Simulation summary

| formula | system | theory | Eckart tunneling coefficient of the highest-lying transition state at 100 °C | Eckart tunneling coefficient of the highest-lying transition state at 200 °C | Eckart tunneling coefficient of the highest-lying transition state at 300 °C | Eckart tunneling coefficient of the highest-lying transition state at 400 °C |
|---|---|---|---|---|---|---|
| the gas-phase ligand exchange Rh(acac)(cod) + AlI3 → Rh(cod)I + Al(acac)I2 | acac: acetylacetonate, cod: 1,5-cyclooctadiene | ωB97M-V//ωB97X-D3(BJ) | 1 | 1 | 1 | 1 |